Simulation summary

- 4H-SiC [P6<sub>3</sub>mc], point defect Na<sub>Si</sub>, 4H structure, k site of the Si sublattice, charge state 0, 2S = 3, directional average: PBEsol (partly with r2SCAN force constants) + T-matrix and Boltzmann transport (remark: the same calculation in r2SCAN missed its lab check; leaves out scattering by the defect's spin or reorientation; the change in the bonds probably reaches beyond the atoms calculated; from a small supercell, whose images affect the defect strongly) defect concentration giving Δκ<sub>L</sub>/κ<sub>L</sub>,0 = −10% at 300 K 2.3e+18 per cm³, defect concentration giving Δκ<sub>L</sub>/κ<sub>L</sub>,0 = −50% at 300 K 5e+19 per cm³